{"formula": "Ga₅MgO₈", "sg": "F4̄3m, No. 216", "xc": "BLYP", "remark": "doubtful: it includes the strain energy of another functional's geometry", "formation energy [eV/atom]": -1.89}
{"formula": "Ca₂RbCsSb₂", "sg": "P4mm, No. 99", "case": "on the lattice of CsRbCa2Bi2", "xc": "r2SCAN meta-GGA", "static dielectric constant": 11.5}
{"formula": "ZrB", "sg": "Cmcm, No. 63", "xc": "MACE-MPA-0 (machine-learned potential)", "volume [Å³/atom]": 13.5}
{"formula": "Au3Ag2In", "sg": "P-6m2", "case": "+0.75% shear strain between [11-20] and [0001]", "xc": "DFT (PBEsol)", "density of states within about 0.2 eV of the Fermi level [states/eV per atom]": 0.280, "energy relative to the unstrained cell [meV/atom]": 0.134, "shear stress [GPa]": 0.293}
{"formula": "Pt5CdP", "sg": "P4/mmm", "xc": "r2SCAN meta-GGA", "density of states within about 0.2 eV of the Fermi level [states/eV per atom]": 0.403}
{"formula": "NbTaLa₂Se₈", "sg": "C2, No. 5", "xc": "BEEF-vdW", "formation energy [eV/atom]": -1.17}
{"formula": "Y₂C", "sg": "P3̄m1, No. 164", "xc": "r2SCAN meta-GGA", "density [g/cm³]": 4.502, "mean distance to the nearest neighbour [Å]": 2.478, "lattice constant a [Å]": 3.598, "lattice constant c [Å]": 6.245, "shortest distance from Y to another atom [Å]": 2.478}
{"formula": "Hf4ZnGeC2", "sg": "P-6m2", "case": "on the lattice of Hf4AuGeC2", "xc": "r2SCAN meta-GGA", "remark": "doubtful: the average over energy may be far from the value at the Fermi level itself, and can even change the other way", "density of states within about 0.2 eV of the Fermi level [states/eV per atom]": 0.376}
{"formula": "HfPt2Te6", "sg": "R-3", "xc": "rev-vdW-DF2", "remark": "without LO-TO splitting", "highest zone-center phonon [cm-1]": 172}
{"formula": "Nb4Si3GeSe4", "sg": "I-42m", "xc": "DFT-LDA", "density of states within about 0.4 eV of the Fermi level [states/eV per atom]": 0.459}
{"formula": "In₂Ga₃As₄Sb", "sg": "Imm2, No. 44", "xc": "DFT (PBEsol)", "remark": "without LO-TO splitting", "highest zone-center phonon [cm-1]": 250}
{"formula": "CuMo₅", "sg": "P4/mmm, No. 123", "xc": "HSE12s", "computed band gap [eV]": 0.00}